DFT results

## ZnCdMgO₃ (P3̄m1, No. 164)
SevenNet-l3i5 (machine-learned potential) results
formation energy: -1.6 eV per atom

## Sc3Ga5BAl3N12 (P31m)
PBEsol results
formation energy: -1.0 eV per atom

## Sn₂CdMgO₆ (R3, No. 146)
PBEsol results
formation energy: -1.8 eV per atom

## SnSi2 (I-4m2)
PET-OMat-S (machine-learned potential) results
formation energy: 0.1 eV per atom

## chalcopyrite cadmium tin diphosphide
PET-OMAD-S (machine-learned potential) results
formation energy: -0.1 eV per atom
measured: formation enthalpy -89.8 kJ/mol

## Zr2GeSiO8 (Pm)
PBEsol results
formation energy: -2.8 eV per atom

## TiHf₃CN₃ (R3m, No. 160)
rev-vdW-DF2 results
remark: doubtful: it includes the strain energy of another functional's geometry
formation energy: -1.7 eV per atom

## ordered Hf₀.₇₅Zr₀.₂₅N (Pm3̄m, No. 221)
LAK results
formation energy: -1.8 eV per atom

## SnCs₄GeI₁₁Cl (Cm, No. 8)
PBEsol results
formation energy: -1.1 eV per atom

## HfTa2O6 (P-3m1)
SevenNet-0 (machine-learned potential) results
formation energy: -2.8 eV per atom

## Ta₂W₂S₃Se₅ (P3m1, No. 156)
LDA results
remark: doubtful: it includes the strain energy of another functional's geometry
formation energy: -0.8 eV per atom

## ordered Ba₀.₈Sr₀.₂ (I4/m, No. 87)
PBE results
formation energy: 0.0 eV per atom

## Sn₂TiS₆ (C2/m, No. 12)
PET-MAD-S 1.6+D3(BJ) (machine-learned potential) results
formation energy: -0.9 eV per atom

## Si₂GeN₄ (P2₁/m, No. 11)
PET-MAD-S 1.6+D3(BJ) (machine-learned potential) results
formation energy: -1.0 eV per atom

## FeCoNi (I4mm)
SevenNet-0 (machine-learned potential) results
remark: doubtful: it relaxed to a cell whose proportions differ from the given one's by over 8%
formation energy: 0.0 eV per atom

## ZrHfSnBaO₆ (Fmm2, No. 42)
r²SCAN results
remark: doubtful: it includes the strain energy of another functional's geometry
formation energy: -3.2 eV per atom